HSE06 on r2SCAN+rVV10 geometries run on antipolar orthorhombic (Pbca) Hf0.5Zr0.5O2 co-doped with 6.25 cat.% In and 6.25 cat.% Ta, unstressed, disorder represented by a single Hf14Zr14In2Ta2O64 quasirandom cell (remark: not checked against measurements) finished: relative energy (polar Pca2_1 phase = 0) = -8.0 meV per formula unit
RPBE-D3//r2SCAN+rVV10 run on thiophene adsorbed on amorphous Si3N4 with 4.3 NH2 and 4.3 NH per nm², non-dissociative adsorption, θ = 0.86 nm⁻² (remark: not checked against measurements; one small patch, and a learned potential made the glass; the surface is metastable, as it has a lower form) finished: adsorbate binding energy Eb (more negative = stronger binding) = -0.58 eV
ωB97M-V/C-PCM//B3LYP-D4 run on aqueous cleavage of the Ti-N bond of Ti(OOH)(OH)2-NHTi(OH)3 (a cluster model of titanium nitride in peroxide) by HF with H3O⁺, with 3 extra waters treated explicitly, 1 mol L⁻¹ preassembled etchant, metal first coordinates the incoming group (remark: this method missed its lab check; no saddle was found, so a constrained structure stands in for it; includes the metal's uptake of water; the metal may hold too few waters; forms with a further bridge, which can be much lower, were left out) finished: ΔG of TS2 vs. separated reactants (Ti–N cleavage, 25 °C) = -39.3 kJ/mol
PBE0-D3(BJ)/SMD//B3LYP-D4 with no outer waters run on ligand exchange [Mn(H2O)6]³⁺ + Cl⁻ → [MnCl(H2O)5]²⁺ + H2O in water (remark: the same calculation in ωB97M-V/SMD missed its lab check; the method's mean absolute error on like measurements is 8.8 log units) finished: log K for binding at 25 °C = 17.4
r2SCAN-D4//ωB97X-D3(BJ) run on gaseous BClBr2, name: dibromochloroborane finished: adiabatic ionisation energy = 10.21 eV
LC-ωPBE-D3(BJ)/SMD//B3LYP-D4 run on reaction of the HF2⁻ anion with SiH2(GeH3)–GeH3 (model compound for SiGe) that cleaves the Si–Ge linkage in water, 1 M etchant, 3 more waters treated explicitly, associative channel, distinct from the lowest-lying path found (remark: this method missed its lab check; rough, as a constrained structure stands in for a saddle; ωB97M-V's barriers for Ge and SiGe are far above those from measured etch rates) finished: Gibbs free energy barrier at 25 °C (largest rise from the reactants or any preceding minimum) = 102.7 kJ/mol
r2SCAN run on polar orthorhombic (Pca21) Hf0.5Zr0.5O2 with Cd on 3.12% of the cation sites and compensating vacancies on 1.56% of the O sites, unstressed, disorder represented by a single Zr16Hf15CdO63 quasirandom cell (remark: not checked against measurements) finished: cell length a = 5.267 Å, lattice parameter b = 5.053 Å, c lattice parameter = 5.097 Å
RPBE run on C54 titanium disilicide [Fddd, no. 70], interstitial hydrogen (H_{i}) diffusion, path: the lowest for long-range travel along one line (remark: a rival form or path lies close; not checked against measurements) finished: lowest eigenvalue of the saddle-point elastic dipole tensor relative to the orientation-averaged ground state (positive for lattice expansion) = -1.0 eV, intermediate principal component of the activation elastic dipole, saddle point minus orientation-averaged ground state (positive if it expands the crystal) = -0.8 eV, largest eigenvalue of ΔPij = Pij(saddle) − ⟨Pij(ground state)⟩ averaged over orientations (positive for lattice expansion) = 3.9 eV
dielectric-dependent range-separated hybrid r2SCAN run on an adatom of Pt on free-standing monolayer 1T-PtSe2 finished: equilibrium charge state at midgap = 0.00 e, upper limit of the stable charge-state range = 1 e, stable charge state, min. = -1 e
scalar-relativistic PBE0 run on isolated neutral K–Mn atom pair, lowest-lying state found, measured from the free-atom dissociation limit (remark: not checked against measurements) finished: interatomic potential energy U(r) at r = 1.1 Å = 48.01 eV, interatomic potential energy U(r) at r = 1.2 Å = 32.25 eV, interatomic potential energy U(r) at r = 1.3 Å = 21.85 eV, interatomic potential energy U(r) at r = 1.4 Å = 15.04 eV, interatomic potential energy U(r) at r = 1.5 Å = 10.64 eV, interatomic potential energy U(r) at r = 1.6 Å = 7.717 eV
PBEsol run on wurtzite Al0.75Sc0.25N alloyed with Gd at 12.5% of the cation sites, unstressed, disorder represented by a single Al30Sc12Gd6N48 quasirandom cell (remark: not checked against measurements) finished: cell length a = 3.328 Å, c lattice parameter = 5.035 Å
r2SCAN on r2SCAN+rVV10 geometries run on bare, unpassivated (10-10) AlN, C atom (bonded to H and 2 C, and to Al of the surface; one of 2 alike) of intact adsorbed RuCp2, surface coverage 1.08 nm⁻² (remark: partly dissociated, with a bond stretched by over 18%) finished: ground-state QTAIM charge of C = -0.32 e, final-state Bader charge of C, including the core-hole charge = -1.37 e, core-hole-induced increase in the adsorbate's Bader electron count (overestimates CT) = 0.20